compound & space group & case & method & remark & highest Γ-point phonon frequency [cm⁻¹] \\
\hline
Si2GeSn & P-4m2 & +2% biaxial strain in the (001) plane & revPBE & without LO-TO splitting & 356 \\